DFT results

Within GGA-PBEsol, VNbRh6 in P4/mmm is found to have an elastic tensor component C33 of 447.3 GPa, an elastic tensor component C44 of 209.1 GPa, a Poisson's ratio (Voigt–Reuss–Hill average) of 0.252, a longitudinal sound speed in the polycrystalline material of 6.660 km s⁻¹, a speed of sound (shear waves, polycrystal) of 3.834 km s⁻¹ and a θ_D from the mean sound velocity of 529.2 K.
Within rev-vdW-DF2, trigonal Sn3SSe3Te2 in P3m1 is found to have an elastic tensor component C33 of 24.45 GPa, an elastic tensor component C44 of 9.01 GPa and a Poisson's ratio (Voigt–Reuss–Hill average) of 0.316.
Within rVV10, trigonal TiMo2Se6 in P3m1 is found to have an elastic tensor component C33 of 48.42 GPa, an elastic tensor component C44 of 12.13 GPa and a Poisson's ratio (Voigt–Reuss–Hill average) of 0.267.
tetragonal Sc3Ni2Cd in P4/mmm was studied in r²SCAN, where its elastic tensor component C33 equals 113.7 GPa, its elastic tensor component C44 equals 54.54 GPa, its Poisson's ratio (Voigt–Reuss–Hill average) equals 0.306, its longitudinal sound speed in the polycrystalline material equals 5.117 km s⁻¹, its speed of sound (shear waves, polycrystal) equals 2.704 km s⁻¹ and its θ_D from the mean sound velocity equals 345.9 K.
Within GGA-PBEsol, tetragonal SrYRu2Si2 in P4mm is found to have an elastic tensor component C33 of 45.18 GPa, an elastic tensor component C44 of 33.90 GPa, a direction-averaged Drude plasma frequency of 2.760 eV, an ab-plane unscreened plasma frequency of 2.559 eV, a c-axis Drude plasma frequency of 3.124 eV and a mean ρ_0 × λ over crystal directions of 20.02 10⁻¹⁶ Ω m².
Within GGA-PBEsol, trigonal RbAgSiF6 in P312 is found to have an elastic tensor component C33 of 22.70 GPa, an elastic tensor component C44 of 9.86 GPa, a Poisson's ratio (Voigt–Reuss–Hill average) of 0.353, a longitudinal sound speed in the polycrystalline material of 3.180 km s⁻¹, a speed of sound (shear waves, polycrystal) of 1.516 km s⁻¹ and a θ_D from the mean sound velocity of 196.1 K.
Within GGA-PBEsol, trigonal In2GaN2As in P3m1 is found to have an elastic tensor component C33 of 187.5 GPa, an elastic tensor component C44 of 25.30 GPa, a Poisson's ratio (Voigt–Reuss–Hill average) of 0.342, an empirical Vickers hardness estimate of 5.001 GPa, a longitudinal sound speed in the polycrystalline material of 4.664 km s⁻¹ and a speed of sound (shear waves, polycrystal) of 2.284 km s⁻¹.
Within r²SCAN, TiTe4 in P4/mcc is found to have an elastic tensor component C33 of 67.31 GPa, an elastic tensor component C44 of 13.18 GPa, a Poisson's ratio (Voigt–Reuss–Hill average) of 0.203, a longitudinal sound speed in the polycrystalline material of 3.123 km s⁻¹, a speed of sound (shear waves, polycrystal) of 1.905 km s⁻¹ and a θ_D from the mean sound velocity of 201.0 K.
Within GGA-PBEsol, trigonal HfV3Si2C6 in P3m1 is found to have an elastic tensor component C33 of 331.8 GPa, an elastic tensor component C44 of 23.37 GPa, a Poisson's ratio (Voigt–Reuss–Hill average) of 0.372, a longitudinal sound speed in the polycrystalline material of 7.073 km s⁻¹, a speed of sound (shear waves, polycrystal) of 3.193 km s⁻¹ and a θ_D from the mean sound velocity of 473.8 K.
tetragonal Ca4Zn in I4/mmm was studied in r²SCAN, where its elastic tensor component C33 equals 34.45 GPa, its elastic tensor component C44 equals 17.53 GPa, its Poisson's ratio (Voigt–Reuss–Hill average) equals 0.221, its longitudinal sound speed in the polycrystalline material equals 4.458 km s⁻¹, its speed of sound (shear waves, polycrystal) equals 2.668 km s⁻¹ and its θ_D from the mean sound velocity equals 268.1 K.
tetragonal BaGa2Te4 in P4/nbm was studied in GGA-PBEsol, where its elastic tensor component C33 equals 57.90 GPa, its elastic tensor component C44 equals 13.12 GPa, its Poisson's ratio (Voigt–Reuss–Hill average) equals 0.266, its longitudinal sound speed in the polycrystalline material equals 2.768 km s⁻¹, its speed of sound (shear waves, polycrystal) equals 1.564 km s⁻¹ and its θ_D from the mean sound velocity equals 160.5 K.
Within HSE, hR24-WB3 in R-3m is found to have an elastic tensor component C33 of 498.4 GPa, an elastic tensor component C44 of 290.7 GPa, a Poisson's ratio (Voigt–Reuss–Hill average) of 0.168, a longitudinal sound speed in the polycrystalline material of 8.166 km s⁻¹, a speed of sound (shear waves, polycrystal) of 5.159 km s⁻¹ and a θ_D from the mean sound velocity of 810.4 K.
rhombohedral In4GaPSb4 in R3m was studied in GGA-PBEsol, where its elastic tensor component C33 equals 90.82 GPa, its elastic tensor component C44 equals 20.76 GPa, its Poisson's ratio (Voigt–Reuss–Hill average) equals 0.291, its empirical Vickers hardness estimate equals 3.473 GPa, its longitudinal sound speed in the polycrystalline material equals 3.759 km s⁻¹ and its speed of sound (shear waves, polycrystal) equals 2.041 km s⁻¹.
rhombohedral NaLu2NbO6 in R3 was studied in HSE, where its elastic tensor component C33 equals 157.6 GPa, its elastic tensor component C44 equals 54.41 GPa, its Poisson's ratio (Voigt–Reuss–Hill average) equals 0.270, its longitudinal sound speed in the polycrystalline material equals 5.174 km s⁻¹, its speed of sound (shear waves, polycrystal) equals 2.905 km s⁻¹ and its θ_D from the mean sound velocity equals 406.8 K.
tetragonal LaAuIn5 in P4/mmm was studied in HSE, where its elastic tensor component C33 equals 104.9 GPa, its elastic tensor component C44 equals 20.06 GPa, its Poisson's ratio (Voigt–Reuss–Hill average) equals 0.306, its longitudinal sound speed in the polycrystalline material equals 3.364 km s⁻¹, its speed of sound (shear waves, polycrystal) equals 1.777 km s⁻¹ and its θ_D from the mean sound velocity equals 200.7 K.
SrAg2GaGe in I4mm was studied in GGA-PBEsol, where its elastic tensor component C33 equals 108.0 GPa, its elastic tensor component C44 equals 30.79 GPa, its direction-averaged Drude plasma frequency equals 5.480 eV, its ab-plane unscreened plasma frequency equals 4.749 eV, its c-axis Drude plasma frequency equals 6.707 eV and its mean ρ_0 × λ over crystal directions equals 13.76 10⁻¹⁶ Ω m².